Relaxed structures from a DFT study of the aqueous cleavage of the Hf-O bond of Hf(OH)3-OHf(OH)3 (a cluster model of HfO2) by H3PO4; 1 further explicit water

They can include metastable forms and fragments. Learned potentials proposed many of the starting structures.

The reactants' complex (11 H, 2 Hf, 12 O and 1 P atoms, singlet), relaxed in B3LYP-D4 in a continuum of water:
26
pbc="F F F"
O -0.44 3.667 1.426
Hf -0.927 2.002 0.427
O -2.839 2.392 0.067
O 1.276 1.698 0.231
O -1.089 0.466 1.638
Hf -0.604 -1.414 1.971
O -1.364 -2.138 3.662
O -1.107 -2.493 0.333
O 1.37 -1.586 2.043
O 0.807 -2.592 -1.429
P 1.562 -1.232 -1.73
O 2.764 -1.727 -2.669
O 2.106 -0.635 -0.45
O 0.737 -0.308 -2.584
O -0.732 1.582 -1.723
H -1.058 4.398 1.571
H -3.365 2.888 -0.572
H 1.63 0.786 -0.055
H -2.108 -1.787 4.172
H -2.004 -2.564 -0.024
H 1.804 -1.298 1.206
H 0.043 -2.539 -0.762
H 3.406 -2.305 -2.223
H 1.806 2.369 -0.227
H -0.121 0.826 -2.057
H -1.552 1.547 -2.241

The products' complex (11 H, 2 Hf, 12 O and 1 P atoms, singlet), relaxed in B3LYP-D4 in a continuum of water:
26
pbc="F F F"
O 1.69 -2.181 -2.717
Hf 1.534 -0.643 -1.437
O 3.018 0.461 -2.04
O -0.183 -1.901 -0.635
O 2.198 -0.936 0.496
Hf -0.824 1.039 1.906
O 0.523 -0.608 2.341
O -1.34 1.612 3.715
O 0.645 2.209 1.305
O -2.384 1.811 0.687
P -2.882 0.467 0.045
O -1.891 -0.496 0.817
O -2.478 0.445 -1.48
O -4.328 0.168 0.185
O 0.038 0.704 -1.819
H 2.346 -2.181 -3.428
H 3.742 1.017 -2.343
H -0.676 -2.421 -1.289
H 1.242 -0.787 1.601
H -2.139 1.349 4.196
H 1.024 2.164 0.414
H -0.862 -1.428 -0.072
H 0.143 -1.465 2.595
H -1.468 0.557 -1.644
H 3.046 -0.541 0.746
H 0.267 1.587 -2.144

An intermediate (11 H, 2 Hf, 12 O and 1 P atoms, singlet), relaxed in B3LYP-D4 in a continuum of water:
26
pbc="F F F"
O 1.503 -1.727 -0.955
Hf 0.381 -1.96 0.747
O 0.112 -3.79 1.509
O 1.943 -1.28 1.89
O -0.735 -0.374 1.164
Hf -1.308 1.229 0.162
O -1.759 2.902 -1.38
O -2.463 2.18 1.481
O -2.292 0.061 -1.186
O 2.509 0.656 -1.153
P 2.139 1.752 -0.075
O 0.603 1.946 -0.106
O 2.532 1.174 1.342
O 2.894 3.004 -0.343
O -1.369 -2.368 -0.705
H 2.088 -0.27 -1.067
H -0.66 -4.18 1.941
H 2.291 0.201 1.55
H -2.677 3.096 -1.63
H -2.652 1.864 2.376
H -2.648 0.383 -2.026
H -1.779 -1.508 -1.029
H -1.312 3.76 -1.289
H 2.743 -1.796 2.072
H -1.247 -2.943 -1.475
H 1.16 -2.011 -1.816

An intermediate (11 H, 2 Hf, 12 O and 1 P atoms, singlet), relaxed in B3LYP-D4 in a continuum of water:
26
pbc="F F F"
O -1.692 2.864 1.719
Hf -0.046 2.227 0.906
O -0.406 2.674 -1.031
O 1.247 3.472 1.791
O -0.438 0.19 1.403
Hf -0.232 -1.727 0.465
O 0.027 -3.743 -0.581
O -1.847 -2.44 1.374
O 1.299 -2.342 1.579
O 1.12 -0.882 -1.095
P 0.045 -0.791 -2.24
O -1.21 -1.208 -1.406
O 0.328 -1.622 -3.443
O -0.092 0.712 -2.715
O 1.862 1.263 0.177
H -2.498 3.123 2.173
H -1.188 3.192 -1.274
H 0.948 4.202 2.352
H 0.934 -4.052 -0.745
H -2.795 -2.436 1.191
H 2.204 -2.598 1.358
H 1.709 0.449 -0.391
H -0.473 -3.917 -1.396
H -0.231 1.433 -2.018
H -1.084 0.132 2.127
H 2.51 1.825 -0.278

An intermediate (11 H, 2 Hf, 12 O and 1 P atoms, singlet), relaxed in B3LYP-D4 in a continuum of water:
26
pbc="F F F"
O -0.153 -1.998 -1.398
Hf 0.523 -2.091 0.754
O 0.874 -3.514 2.085
O 2.344 -1.89 -0.167
O 0.409 -0.309 1.503
Hf -0.408 1.358 0.722
O -1.545 3.077 -0.341
O -0.319 2.582 2.292
O -2.256 0.43 0.738
O -0.147 0.624 -1.408
P 1.238 1.321 -1.648
O 1.396 2.037 -0.268
O 2.353 0.196 -1.788
O 1.329 2.202 -2.846
O -1.721 -2.088 0.913
H -0.226 -1.006 -1.58
H 0.901 -3.477 3.051
H 3.165 -1.957 0.343
H -1.736 2.962 -1.287
H -0.34 3.54 2.413
H -3.008 0.727 0.206
H -2.068 -1.129 0.815
H -1.171 3.97 -0.252
H 2.341 -0.568 -1.123
H -2.248 -2.652 0.326
H 0.473 -2.347 -2.053

An intermediate (11 H, 2 Hf, 12 O and 1 P atoms, singlet), relaxed in B3LYP-D4 in a continuum of water:
26
pbc="F F F"
O 0.845 -0.051 1.915
Hf 0.029 1.731 0.757
O -0.037 3.457 -0.274
O -3.794 -1.306 -0.595
O -1.473 0.733 -0.062
Hf -1.902 -0.888 -1.075
O -2.133 -0.434 -3.019
O -0.828 2.353 2.451
O 2.088 2.491 1.508
O -1.183 -2.627 0.033
P 0.308 -2.583 -0.399
O 1.303 -2.353 0.694
O 0.235 -1.453 -1.472
O 0.714 -3.961 -1.093
O 1.406 0.813 -0.792
H 0.382 -0.259 2.741
H 0.185 3.536 -1.211
H 2.569 3.137 0.966
H -1.388 -0.276 -3.616
H 1.078 -0.073 -1.122
H 2.747 1.851 1.823
H -0.423 2.744 3.236
H 1.05 -0.928 1.468
H -4.262 -2.136 -0.439
H 0.133 -4.235 -1.824
H 2.352 0.719 -0.6

An intermediate (11 H, 2 Hf, 12 O and 1 P atoms, singlet), relaxed in B3LYP-D4 in a continuum of water:
26
pbc="F F F"
O -1.5 0.458 3.617
Hf -0.575 0.212 1.891
O 0.526 -1.461 2.291
O -1.792 1.839 0.934
O -1.182 -0.728 0.119
Hf -0.623 -0.262 -2.009
O -0.151 0.204 -3.847
O -1.657 1.457 -1.598
O -1.725 -1.893 -2.399
O 2.165 -2.067 0.387
P 2.578 -0.876 -0.567
O 2.988 0.345 0.356
O 1.323 -0.438 -1.353
O 3.729 -1.283 -1.413
O 1.054 1.398 1.765
H -2.346 0.105 3.926
H 0.897 -1.64 3.167
H -1.78 1.816 -0.086
H 0.071 0.435 -4.752
H -1.646 2.203 -2.215
H -1.841 -2.236 -3.297
H 1.514 -1.839 1.141
H 2.238 0.768 0.891
H -1.684 2.76 1.22
H 0.957 2.35 1.608
H -1.539 -1.625 0.221

An intermediate (11 H, 2 Hf, 12 O and 1 P atoms, singlet), relaxed in B3LYP-D4 in a continuum of water:
26
pbc="F F F"
O 3.415 -1.563 -0.321
Hf 1.426 -1.604 -0.545
O 1.333 -3.609 -0.647
O 1.384 -0.453 -2.256
O 0.866 -0.633 1.106
Hf -0.195 0.688 2.039
O -0.569 -0.115 3.813
O 0.904 2.232 2.658
O -2.316 0.448 1.46
O -2.088 0.607 -1.115
P -1.254 1.846 -1.365
O -0.442 1.996 0.083
O -0.125 1.583 -2.42
O -1.935 3.13 -1.663
O -0.831 -1.718 -0.988
H 3.995 -0.815 -0.125
H 0.521 -4.129 -0.563
H 2.232 -0.196 -2.647
H -0.696 -1.042 4.054
H 1.523 2.754 2.129
H -2.818 -0.292 1.839
H -2.44 0.444 0.459
H 0.072 2.82 0.156
H 0.459 0.732 -2.325
H -1.093 -2.259 -1.749
H -1.328 -0.852 -1.069

An intermediate (11 H, 2 Hf, 12 O and 1 P atoms, singlet), relaxed in B3LYP-D4 in a continuum of water:
26
pbc="F F F"
O 0.445 2.642 0.139
Hf -1.458 2.021 -0.109
O -2.885 3.391 0.049
O -1.537 -2.25 2.388
O -1.449 0.599 1.216
Hf -0.305 -1.026 1.437
O 0.843 -0.485 2.979
O -0.958 -1.551 -0.695
O 1.147 -2.695 0.892
O 1.747 -1.746 -1.472
P 2.042 -0.268 -1.357
O 3.456 0.187 -1.427
O 1.366 0.156 0.078
O 1.199 0.57 -2.419
O -1.423 0.902 -1.81
H 0.867 3.373 -0.336
H -3.598 3.487 0.696
H 1.883 -2.814 1.514
H 1.64 0.06 2.924
H -0.211 -1.878 -1.242
H 1.549 -2.506 -0.009
H -1.281 -0.747 -1.182
H 1.218 1.15 0.156
H -2.503 -2.231 2.416
H 0.215 0.627 -2.256
H -2.012 1.032 -2.568

An intermediate (11 H, 2 Hf, 12 O and 1 P atoms, singlet), relaxed in B3LYP-D4 in a continuum of water:
26
pbc="F F F"
O -0.38 2.606 2.615
Hf 0.169 2.106 0.763
O -1.061 2.048 -1.047
O 0.873 3.833 0.195
O -0.89 0.208 1.084
Hf -0.5 -1.865 0.812
O -0.954 -2.996 -0.82
O -1.958 -2.42 1.96
O 1.1 -2.55 1.768
O 0.981 -0.97 -0.71
P 0.791 -0.738 -2.332
O 0.531 -2.233 -2.797
O 2.062 -0.224 -2.905
O -0.466 0.08 -2.519
O 1.863 0.993 0.651
H -0.281 3.508 2.952
H -1.025 2.844 -1.602
H 1.103 4.671 -0.217
H -0.118 -2.68 -2.161
H -2.741 -2.637 2.473
H 1.07 -2.961 2.644
H 1.489 -0.208 -0.235
H -1.824 -3.409 -0.925
H -0.84 1.241 -1.662
H -1.705 0.35 1.594
H 2.71 1.403 0.423

An intermediate (11 H, 2 Hf, 12 O and 1 P atoms, singlet), relaxed in B3LYP-D4 in a continuum of water:
26
pbc="F F F"
O 0.82 2.151 2.608
Hf -0.468 0.828 1.902
O -1.746 0.621 3.389
O 0.369 -1.025 2.067
O 0.255 0.843 -0.133
Hf -0.45 0.032 -1.943
O -1.321 -1.683 -2.372
O 0.338 0.855 -3.558
O -2.117 1.177 -1.682
O 2.815 0.279 -0.247
P 2.766 -1.188 -0.562
O 1.447 -1.293 -1.588
O 2.304 -2.034 0.691
O 3.915 -1.866 -1.215
O -2.17 1.726 0.819
H 0.817 2.515 3.505
H -2.665 0.489 3.649
H 0.191 -1.562 2.853
H -1.529 -2.468 -1.847
H 0.552 0.395 -4.382
H -2.259 1.558 -0.185
H 1.261 0.795 -0.112
H 1.351 -2.167 -2.007
H 1.542 -1.624 1.237
H -2.964 0.968 -2.102
H -3.053 1.679 1.219
